With LDA, we obtain for Ni$_{4}$Ti$_{4}$Si$_{3}$Ge (Pm, No. 6) a density of states N(E) averaged over approximately E$_{F}$ ± 0.4 eV of 0.503 states/eV per atom and a formation energy referenced to the Pnma phases of TiNiGe and TiNiSi of -0.457 meV per atom.